DFT results

Q: What does r²SCAN give for Ni on the Al site at the coincidence interface between RhAl(110) and O-terminated α-quartz SiO2(0001) (substituting on the most compressed Al site, one solute atom per 1.25 nm², matched at 10:6 surface cells, rotated by 0°, SiO2 strained by 0.9% and -1.1%) (remark: not checked against measurements; an idealized interface, with no sites tried inside the SiO2; the partner has distorted)?
A: The segregation energy relative to a substitutional site in bulk RhAl (negative = favorable segregation) is 2.09 eV.

Task: estimate the r²SCAN result for Al-substituting Ge at the [001] symmetric tilt Σ5 (310) grain boundary in CsCl-type RhAl (0.84 nm² per solute atom) (remark: not checked against measurements).
Answer: energy change on moving the solute from a substitutional site in bulk RhAl to the most stable segregation site -0.74 eV